DFT results

Within transition-state theory on rev-vdW-DF2//r2SCAN+rVV10 (no better than guessing on published processes), the initial uptake of trichloro(cyclopentadienyl)hafnium after the inhibitor acetic acid (100 Pa; a layer with a one-molecule gap in each cell wherever it stays) on clean tungsten (110) versus OH-terminated amorphous SiO₂ (4.1 OH/nm²) (gas-phase precursor at a pressure of 10 Pa) (remark: this method missed its lab check on sticking probabilities; first steps on ideal surfaces, not a film's selectivity; one patch of a glass that a learned potential made; the limits are for a further step that takes 1 s or no time; the slab has a lower form; this approach missed its lab check on selectivity; uptake on SiO2 may be too low; uptake on W(110) is rough) is found to have a lower bound on log10 of the ratio of uptake rates, W(110) to SiO₂, at 150 °C of -33.6 and an upper bound of log_10(r_W(110)/r_SiO₂), r = uptake rate, at 150 °C of -28.2.